{"formula": "TiVB₂", "sg": "P2₁/m, #11", "case": "superlattice, 4/4 stacking", "xc": "r2SCAN", "cell volume per atom [Å3/atom]": 9.8}
{"formula": "Fe3Pd4Ni", "sg": "I4/mmm", "xc": "rVV10", "cell volume per atom [Å3/atom]": 14.0}